Computed values

## Rh<sub>3</sub>Ir<sub>2</sub>Pd [P4/mmm]
DFT-r2SCAN results
mean interband ε″ (800–2500 nm): 94